Simulation summary

TiFeRuGe (F-43m) was studied in r2SCAN, where its ΔHf equals -0.49 eV per atom.
Within r²SCAN+rVV10, C18H13AuFP (P-1) is found to have a ΔHf of -0.01 eV per atom.
SrLiB₉O₁₅ (#161) was studied in r2SCAN, where its ΔHf equals -2.69 eV per atom.
AlGaMnO₄ (#63) was studied in r²SCAN+U, where its ΔHf equals -2.49 eV per atom.
Cu₃Ni₁₂Mn (#123) was studied in r2SCAN, where its ΔHf equals -0.01 eV per atom.
Within r2SCAN, LaPd5Si2 (Immm) is found to have a ΔHf of -0.82 eV per atom.
C₁₆H₁₂ClFO₃S (#2) was studied in r²SCAN+rVV10, where its ΔHf equals -0.23 eV per atom.
AuLaOSe (#100) was studied in r2SCAN, where its ΔHf equals -2.09 eV per atom.
Au₄CuSr₂Si₃ (#115) was studied in r2SCAN, where its ΔHf equals -0.50 eV per atom.
Within r²SCAN+rVV10, YScSe3 (C2/m) is found to have a ΔHf of -2.06 eV per atom.
SmPoCl (#129) was studied in r²SCAN+rVV10, where its ΔHf equals -2.01 eV per atom.
Within r²SCAN+U, KCuPO4·H2O (P21/c) is found to have a ΔHf of -1.80 eV per atom.
Within r2SCAN, Al₂Au₂Y (#139) is found to have a ΔHf of -0.78 eV per atom.
RuBaGe₂ (#11) was studied in r2SCAN, where its ΔHf equals -0.46 eV per atom.
Within r²SCAN+rVV10, C₂H₂ClN₃ (#29) is found to have a ΔHf of -0.04 eV per atom.
Within r2SCAN, NpUSr₂N₆ (#12) is found to have a ΔHf of -1.17 eV per atom.
OsRb₆F₁₂ (#148) was studied in r2SCAN, where its ΔHf equals -2.48 eV per atom.
CrSn(BO3)2 (P-1) was studied in r²SCAN+U, where its ΔHf equals -2.30 eV per atom.
Within r2SCAN, GaNi₇B₂ (#139) is found to have a ΔHf of -0.25 eV per atom.
WNbB₂ (#38) was studied in r2SCAN, where its ΔHf equals -0.63 eV per atom.
Within r²SCAN+rVV10, BP₂H₅ (#1) is found to have a ΔHf of -0.07 eV per atom.
La₆SCl₈ (#148) was studied in r²SCAN+rVV10, where its ΔHf equals -2.34 eV per atom.
Within r2SCAN, NbV3Mo4 (P4/mmm) is found to have a ΔHf of -0.10 eV per atom.
Ag₆ScSi₂ (#123) was studied in r2SCAN, where its ΔHf equals -0.11 eV per atom.